First-principles data

r2SCAN with HSE06 band edges run on ZrCu5/SiGe(110) Schottky contact (remark: this method failed its lab check) finished: electron barrier = 0.66 eV, hole barrier = 0.37 eV